First-principles data

We ran DFT-PBEsol on cubic FeMn2As in F-43m, No. 216 (under biaxial strain of +3% in the (110) plane, other dimensions fixed) (remark: doubtful) and found that its local orbital moment on the most magnetic species is 0.017 μB, its strain energy Es is 29.36 meV atom⁻¹ and its average in-plane stress (tensile positive) is 12.81 GPa.